Simulation summary

1. scandium aluminum telluride (Sc5Al2Te2) [Cmce]: r²SCAN Sc 3d projected DOS at the Fermi level (states/eV per Sc atom) 1.29, Al 3p projected DOS at the Fermi level (states/eV per Al atom) 0.21, Te 5s projected DOS at the Fermi level (states/eV per Te atom) 0.007, Te 5p projected DOS at the Fermi level (states/eV per Te atom) 0.048